{"compound": "LaMnNi₄", "space_group": "Cmmm, orthorhombic", "method": "r²SCAN", "electric field gradient V_zz at La [×10²¹ V/m²]": 7.20, "asymmetry parameter η of the La EFG tensor": 0.10, "magnitude of the La quadrupole coupling constant [MHz]": 35.8, "highest La NQR frequency [MHz]": 7.67, "electric field gradient V_zz at Mn [×10²¹ V/m²]": 7.24, "asymmetry parameter η of the Mn EFG tensor": 0.94}
{"compound": "BaLa₄Ti₄O₁₅", "space_group": "P3c1, trigonal", "method": "r²SCAN", "ab-plane effective electron mass [m0]": 2.4}
{"compound": "SrCd₂UO₆", "space_group": "R3, rhombohedral", "method": "r²SCAN shifted to the HSE06 gap", "static refractive index n(0)": 2.00, "clamped-ion dielectric permittivity ε(∞)": 4.01, "n at 589 nm": 2.05, "optical birefringence (λ → ∞)": 0.033, "optical birefringence at 589 nm": 0.037, "Abbe number": 27}
{"compound": "CdMnH₂F₈", "space_group": "C2/m, monoclinic", "method": "HSE", "theoretical direct band gap [eV]": 5.26}
{"compound": "LaCr₂P₂", "space_group": "I4/mmm, tetragonal", "method": "r²SCAN", "elastic constant C11 [GPa]": 161, "elastic constant C12 [GPa]": 32.6, "elastic constant C13 [GPa]": 62.7, "elastic constant C33 [GPa]": 119, "elastic constant C44 [GPa]": 51.3, "elastic constant C66 [GPa]": 54.5}
{"compound": "Ba₂Pd₆ZnSn", "space_group": "C2/m, monoclinic", "method": "r²SCAN", "unscreened free-carrier plasma energy ħω_p [eV]": 3.08, "minimum unscreened ħω_p over polarizations [eV]": 2.58, "lowest plasmon energy [eV]": 8.68, "solar absorptance α_s (opaque) [%]": 47, "daylight transmission at 10 nm thickness [%]": 25, "spectral width of the hyperbolic regime [eV]": 0.00}
{"compound": "TeO₂", "space_group": "C2/c, monoclinic", "method": "r²SCAN+rVV10", "m_h* (34° from c*) [m0]": 0.52, "hole effective mass at 34 degrees from the crystallographic a direction [m0]": 1.8, "hole effective mass along b [m0]": 2.8}
{"compound": "Tl4Si5O12", "space_group": "C2/c", "method": "r²SCAN", "Si–O nearest-neighbor distance [Å]": 1.60, "Tl–O nearest-neighbor distance [Å]": 2.47}
{"compound": "YNi₄Sn₆", "space_group": "I4̄2m, tetragonal", "method": "r²SCAN", "Y 4d PDOS at E_F (states/eV/Y atom)": 0.62, "Ni 3d PDOS at E_F (states/eV/Ni atom)": 0.47, "Sn 5s PDOS at E_F (states/eV/Sn atom)": 0.10, "Sn 5p PDOS at E_F (states/eV/Sn atom)": 0.29}
{"compound": "Co₄GaGe₃", "space_group": "R3, rhombohedral", "method": "r²SCAN", "Co–Ge nearest-neighbor distance [Å]": 2.35, "Co–Ga nearest-neighbor distance [Å]": 2.41}
{"compound": "Ca₃Ag₂Zn", "space_group": "Cmmm, orthorhombic", "method": "r²SCAN", "Ca–Zn nearest-neighbor distance [Å]": 3.17, "Ca–Ag nearest-neighbor distance [Å]": 3.18}
{"compound": "CaMg2Pd4Sn", "space_group": "R-3m", "method": "r²SCAN", "interband imaginary permittivity ε″ at 0.5 eV": 42, "interband imaginary permittivity ε″ at 0.75 eV": 36, "interband imaginary permittivity ε″ at 1 eV": 24, "interband imaginary permittivity ε″ at 1.25 eV": 22, "interband imaginary permittivity ε″ at 1.5 eV": 15, "interband imaginary permittivity ε″ at 2 eV": 11}
{"compound": "CsRb₄KSb₂", "space_group": "P6̄m2, hexagonal", "method": "r²SCAN+rVV10 shifted to the HSE06 gap", "static refractive index n(0)": 2.57, "clamped-ion dielectric permittivity ε(∞)": 6.62, "n at 589 nm": 2.53, "optical birefringence (λ → ∞)": 0.159, "optical birefringence at 589 nm": 0.211, "direct-transition absorption onset at α = 1 × 10⁴ cm⁻¹ [eV]": 0.83}
{"compound": "IrAgGa₄", "space_group": "Cmmm, orthorhombic", "method": "r²SCAN", "resistivity × MFP, worst axis [×10⁻¹⁶ Ω m²]": 17.1}
{"compound": "C₁₁H₁₂N₂OS", "space_group": "P1̄, triclinic", "method": "r²SCAN+rVV10", "conduction-band effective mass at 9° from [11̄0] [m0]": 6.5, "conduction-band effective mass at 12° from [110] [m0]": 11, "electron effective mass at 5° from the c axis [m0]": 42}
{"compound": "Ca₇In₃N₂", "space_group": "Cmmm, orthorhombic", "method": "r²SCAN", "ΔE_f [eV/atom]": -0.8}
{"compound": "CoNiPd₂As₂", "space_group": "Ibam, orthorhombic", "method": "r²SCAN", "elastic constant C44 [GPa]": 20.1, "elastic constant C55 [GPa]": 44.3, "elastic constant C66 [GPa]": 23.1}
{"compound": "K₂ZnSiSe₄", "space_group": "Fddd, orthorhombic", "method": "r²SCAN+rVV10", "energy separation between the two highest valence bands [eV]": 0.00}
{"compound": "AgIn2SbO6", "space_group": "R3", "method": "r²SCAN", "Sb–O nearest-neighbor distance [Å]": 1.99, "In–O nearest-neighbor distance [Å]": 2.12, "Ag–O nearest-neighbor distance [Å]": 2.27}
{"compound": "La₄BiSbN", "space_group": "Cmcm, orthorhombic", "method": "r²SCAN+rVV10", "magnitude of the Sb quadrupole coupling constant [MHz]": 73.0, "highest Sb NQR frequency [MHz]": 21.1, "electric field gradient V_zz at N [×10²¹ V/m²]": 2.06, "asymmetry parameter η of the N EFG tensor": 0.08, "magnitude of the N quadrupole coupling constant [MHz]": 1.02, "highest N NQR frequency [MHz]": 0.782}
{"compound": "BaIrZn₂Ge", "space_group": "P4/mmm, tetragonal", "method": "r²SCAN", "magnitude of the Zn quadrupole coupling constant [MHz]": 46.6, "highest Zn NQR frequency [MHz]": 13.8, "electric field gradient V_zz at Ge [×10²¹ V/m²]": -23.9, "asymmetry parameter η of the Ge EFG tensor": 0.00, "magnitude of the Ge quadrupole coupling constant [MHz]": 113, "highest Ge NQR frequency [MHz]": 18.9}
{"compound": "La₂NiSi", "space_group": "P2₁/m, monoclinic", "method": "r²SCAN", "elastic constant C11 [GPa]": 64.2, "elastic constant C12 [GPa]": 24.8, "elastic constant C13 [GPa]": 41.1, "elastic constant C22 [GPa]": 108, "elastic constant C23 [GPa]": 33.5, "elastic constant C33 [GPa]": 72.7}
{"compound": "C8H14F3PS", "space_group": "P-1", "method": "r²SCAN+rVV10 shifted to the HSE06 gap", "static refractive index n(0)": 1.66, "clamped-ion dielectric permittivity ε(∞)": 2.76, "n at 589 nm": 1.68, "optical birefringence (λ → ∞)": 0.123, "optical birefringence at 589 nm": 0.136, "Abbe number": 40}
{"compound": "La₂Al₃", "space_group": "Fdd2, orthorhombic", "method": "r²SCAN", "spectral reflectance R(λ) at 450 nm [%]": 57, "spectral reflectance R(λ) at 550 nm [%]": 60, "spectral reflectance R(λ) at 633 nm [%]": 59, "spectral reflectance R(λ) at 650 nm [%]": 59}